Computed values

According to PBEsol, NbScSr2O6 [P4/mcc] (remark: doubtful) has a mean electron mass of 0.87 m_e.
According to PBEsol, zirconium orthogermanate [C2/m] has a mean electron mass of 0.58 m_e.
At the HSE06 level, AuAgB2S4 [I-4] shows a mean electron mass of 0.36 m_e.
At the mBEEF level, CsMg4SbBi2 [P4/mmm] shows a mean electron mass of 0.28 m_e.
According to r²SCAN, Sr2Ba2Se3Te [Pmmm] ((001) biaxial strain, ε = -2%) has a mean electron mass of 0.39 m_e.
At the r²SCAN level, GeHfO3 [R3m] shows a mean electron mass of 0.64 m_e.
According to WC, Al2BiLaO6 [P4/mmm] has a mean electron mass of 0.41 m_e.
According to r²SCAN, C6H7IO3 [P1] has a mean electron mass of 1.94 m_e.
At the optB86b-vdW level, tetragonal CHN (P = 1 GPa) shows a mean electron mass of 1.62 m_e.
At the r²SCAN level, C2H4N2Se2 [P2_1/c] shows a mean electron mass of 1.10 m_e.
At the r²SCAN level, C2N2Se [Pbca] (cell parameters taken from C2N2S) (remark: doubtful: the result may have an error that comes from the set-up or the analysis) shows a mean electron mass of 1.39 m_e.
According to r²SCAN, ilmenite zinc tin trioxide (uniaxial strain ∥ [0001]: +1%) has a mean electron mass of 0.22 m_e.